RbAcPd6O8 (Pm-3, no. 200) by hybrid DFT (HSE06) -> computed direct gap Eg^dir 0.36 eV, computed Eg^SOC 0.29 eV, computed smallest direct gap including spin–orbit coupling (SOC) 0.29 eV
AuSn4P2 (C2/m, no. 12) by r2SCAN+rVV10 -> elastic constant C11 122 GPa, elastic constant C12 48.0 GPa, elastic constant C13 58.1 GPa, elastic constant C22 114 GPa, elastic constant C23 24.3 GPa, elastic constant C33 81.0 GPa
CoSbP (Pbca) by r2SCAN shifted to the HSE06 gap -> computed absorption onset energy minus bandgap 0.39 eV, absorption threshold for vertical transitions at α = 10 μm⁻¹ 1.46 eV, absorption coefficient at 589 nm from direct transitions 40 per μm, limiting efficiency of a 0.5-micrometre-thick solar cell based on the direct absorption spectrum 19.7 %
FeInAlF6 (C2) by r2SCAN+U shifted to the HSE06 gap -> absorption threshold for vertical transitions at α = 1 μm⁻¹ 4.96 eV, computed absorption onset energy minus bandgap 0.99 eV, absorption threshold for vertical transitions at α = 10 μm⁻¹ 5.09 eV, absorption coefficient at 589 nm from direct transitions 0.00 per μm, limiting efficiency of a 0.5-micrometre-thick solar cell based on the direct absorption spectrum 0.0 %
C6H12N4O6 (P2_1/c, no. 14) by r2SCAN+rVV10 -> mean Bader charge on carbon atoms 1.24 e, mean Bader charge on hydrogen atoms 0.45 e, mean Bader charge on oxygen atoms -1.26 e, mean Bader charge on nitrogen atoms -1.33 e
Pt3Ge (I4/mcm, no. 140) by DFT (r2SCAN) -> L* value 80, CIE 1976 a* coordinate 1, CIELAB b* 0.00, CIELAB chroma C* 1
YHf2NiCu2Al3 (Amm2) by DFT (r2SCAN) -> L* value 77, CIE 1976 a* coordinate 1, CIELAB b* 0.00, CIELAB chroma C* 1
LiNb2Po4OCl10 (P1) by r2SCAN+rVV10 -> average atomic basin volume of lithium from Bader analysis 3.5 Å^3, average atomic basin volume of niobium from Bader analysis 10.9 Å^3, average atomic basin volume of polonium from Bader analysis 38.6 Å^3, average atomic basin volume of oxygen from Bader analysis 14.1 Å^3, average atomic basin volume of chlorine from Bader analysis 30.2 Å^3
Co3Ni5 (Cmmm, no. 65) by DFT (r2SCAN) -> E_form 0.00 eV/atom
Sc3Co2Ga9 (Immm, no. 71) by DFT (r2SCAN) -> EFG tensor eigenvalue Vzz for Co 1.74 ×10²¹ V/m², ηQ(Co) 0.15, magnitude of e²qQ/h at the Co site 17.6 MHz, maximum cobalt nuclear quadrupole resonance (NQR) frequency 3.77 MHz
Li4Cd (C2/m) by DFT (r2SCAN) -> wavelength of the dip in R(λ) 440 nm, reflectivity at the dip 42 %
tantalum dioxyfluoride (Cc, no. 9) by r2SCAN shifted to the HSE06 gap -> b-axis refractive index at 589 nm 1.82, real part of the refractive index for E ∥ c at 589 nm 1.92, refractive index at 589 nm normal to the bc plane 2.12
Sr2Ag2Al3 (C2/m, no. 12) by DFT (r2SCAN) -> electronic DOS at the Fermi energy 0.42 per eV per atom
HfNH (F-43m) by hybrid DFT (HSE06) -> computed direct gap Eg^dir 3.31 eV, computed Eg^SOC 3.02 eV, computed smallest direct gap including spin–orbit coupling (SOC) 3.22 eV
Y4GeP3 (Pm-3m, no. 221) by DFT (r2SCAN) -> phosphorus 3p band centre (filled states only, Fermi level at zero) -1.90 eV
Ag2ZnO2 (P43212) by r2SCAN shifted to the HSE06 gap -> long-wavelength refractive index 2.47, optical dielectric constant 6.10, real part of the complex refractive index at 589 nm 2.73, birefringence Δn at long wavelengths 0.004, birefringence value (Δn) at λ = 589 nm 0.033, absorption threshold for vertical transitions at α = 1 μm⁻¹ 2.28 eV
Nb3Be2 (P4/mbm, no. 127) by DFT (r2SCAN) -> mean Bader charge on niobium atoms 0.29 e, mean Bader charge on beryllium atoms -0.06 e
CaMg9Ag2 (I4_1/amd, no. 141) by DFT (r2SCAN) -> ρλ figure of merit along the worst transport axis 26.1 ×10⁻¹⁶ Ω m²
Ba2Zn4SnGe3 (P-4m2, no. 115) by DFT (r2SCAN) -> imaginary part of the dielectric constant due to interband transitions at 0.5 eV 54, imaginary part of the dielectric constant due to interband transitions at 0.75 eV 23, imaginary part of the dielectric constant due to interband transitions at 1 eV 13, imaginary part of the dielectric constant due to interband transitions at 1.25 eV 8.3, imaginary part of the dielectric constant due to interband transitions at 1.5 eV 9.8, imaginary part of the dielectric constant due to interband transitions at 2 eV 20
barium cadmium niobate (P-3m1, no. 164) by DFT (r2SCAN) -> average atomic basin volume of barium from Bader analysis 22.5 Å^3, average atomic basin volume of cadmium from Bader analysis 13.1 Å^3, average atomic basin volume of niobium from Bader analysis 8.9 Å^3, average atomic basin volume of oxygen from Bader analysis 13.4 Å^3
Nb3MnB7 (Cmcm) by DFT (r2SCAN) -> average atomic basin volume of niobium from Bader analysis 11.9 Å^3, average atomic basin volume of manganese from Bader analysis 8.5 Å^3, average atomic basin volume of boron from Bader analysis 8.0 Å^3
Ti2Pd4Cu3 (C2/m, no. 12) by DFT (r2SCAN) -> mean ε2 over 800–2500 nm (interband only, no Drude term) 32
MnFe3 (P6_3/mmc, no. 194) by DFT (r2SCAN) -> electronic DOS at the Fermi energy 0.86 per eV per atom
CuZn2MnS4 (I-42m) by DFT (r2SCAN) -> average atomic basin volume of copper from Bader analysis 13.5 Å^3, average atomic basin volume of zinc from Bader analysis 13.0 Å^3, average atomic basin volume of manganese from Bader analysis 13.1 Å^3, average atomic basin volume of sulfur from Bader analysis 25.5 Å^3